Computed values

| crystal | symmetry | method | volume [Å³/atom] |
|---|---|---|---|
| Ti₂VO₅ | #9 | r²SCAN+U | 10.7 |